Computed values

Task: estimate the GGA-PBEsol result for a (010)-oriented Hg2ZnTe3 surface [Cc, #9] (slab thickness = 6.8 Å).
Answer: surface formation energy 0.26 J m⁻²

Task: estimate the HSEsol result for a (111)-oriented RhNi3 surface [Pm-3m, #221] (slab thickness = 8.2 Å) (remark: doubtful: it includes the strain energy of another functional's geometry).
Answer: surface formation energy 1.52 J m⁻²

Task: estimate the GGA-PBEsol result for the (11-20) surface of CaVB4 [P6/mmm] (7.6 Å film).
Answer: near-Fermi-level density of states (DOS, window half-width ≈ 0.2 eV) 0.332 states/eV per atom

Q: What does r²SCAN give for a P-on-N substitution (PN) (next to 3 In, 2 Sc and 1 Y) in Y2ScInN4 [Pmm2, #25] (substituted fraction x = 1/16)?
A: The unit-cell edge length a is 4.826 Å, the b lattice parameter is 4.849 Å, the c lattice constant is 9.514 Å, the ⟨d⟩ from the doped site to its 6 NNs is 2.543 Å and the relative change in mean atomic volume is 3.727 %.